Calculated properties

Q: What does MACE-MPA-0 (machine-learned potential) give for SiGeS4 (C2)?
A: The transverse speed of sound in a polycrystal is 2.438 km/s and the elastic Debye temperature is 277.1 K.

Q: What does r²SCAN give for rhombohedral ordered Ga<sub>0.25</sub>Al<sub>0.75</sub>P<sub>0.75</sub>Sb<sub>0.25</sub> (R3m, #160)?
A: The transverse speed of sound in a polycrystal is 3.708 km/s and the elastic Debye temperature is 434.3 K.

Q: What does GGA-PBEsol give for tetragonal MnNi<sub>5</sub>Al (P4/mmm, #123) (remark: not the ground state)?
A: The transverse speed of sound in a polycrystal is 2.897 km/s and the elastic Debye temperature is 425.3 K.

Task: estimate the HSE result for tetragonal SrMnSb (P4/nmm, #129) (at 4.5 gigapascals).
Answer: transverse speed of sound in a polycrystal 2.508 km/s and elastic Debye temperature 281.4 K

Task: estimate the GGA-PBEsol result for orthorhombic Cu<sub>3</sub>ClI<sub>2</sub> (Imm2, #44).
Answer: transverse speed of sound in a polycrystal 1.598 km/s and elastic Debye temperature 186.4 K

Q: What does PET-OMAD-S (machine-learned potential) give for monoclinic ordered Hf<sub>0.75</sub>Ti<sub>0.25</sub>RhSi (Cm, #8)?
A: The transverse speed of sound in a polycrystal is 2.901 km/s and the elastic Debye temperature is 390.1 K.

Task: estimate the r²SCAN result for Ir2Si (Fm-3m).
Answer: transverse speed of sound in a polycrystal 2.145 km/s and elastic Debye temperature 293.8 K

Q: What does GGA-PBEsol give for RaO (P63mc)?
A: The transverse speed of sound in a polycrystal is 0.941 km/s and the elastic Debye temperature is 105.3 K.

Q: What does r²SCAN give for VRe (Imma)?
A: The transverse speed of sound in a polycrystal is 3.271 km/s and the elastic Debye temperature is 452.2 K.

Task: estimate the r²SCAN result for tetragonal CoRh<sub>4</sub> (I4/m, #87).
Answer: transverse speed of sound in a polycrystal 3.132 km/s and elastic Debye temperature 439.3 K

Q: What does r²SCAN give for ZrMn6GaSi5 (P-6m2)?
A: The transverse speed of sound in a polycrystal is 4.458 km/s and the elastic Debye temperature is 620.0 K.

Q: What does GGA-PBEsol give for TaV3O8 (R-3) (on the lattice of TaIr3O8)?
A: The transverse speed of sound in a polycrystal is 3.558 km/s and the elastic Debye temperature is 554.0 K.